| Formula | Space group | Case | Method | Remark | net magnetic moment μ [μB per atom] |
|---|---|---|---|---|---|
| orthorhombic CuGeO3 | Pmma | +1% biaxial strain parallel to (001), zero out-of-plane strain | HSE03 | not the ground state | 0.2 |